PET-MAD-S 1.6 (machine-learned potential) gives C(i)^0 in Hf3 N4 Ta1 in Pmm2, no. 25 (32 atoms per supercell, pure elements as reference) a formation energy of 4.66 eV.